First-principles data

crystal  system  functional  remark  electric quadrupole coupling constant C_Q of the O-17 nucleus [MHz]
amorphous In-Ga-Zn oxide (In:Ga:Zn = 2:3:1)  O atom (bonded to 1 In and 2 Ga at 1.84 to 2.27 Å), defect-free, quenched sample 1  LAK on r²SCAN geometries  such values missed their lab check; a learned potential made the glass  4.02